* delafossite ScAgO2 (R-3m, rhombohedral): r2SCAN meta-GGA calculated density 5.57 g/cm3, formation energy with respect to competing phases -31 meV per atom, cohesive energy 5.63 eV atom⁻¹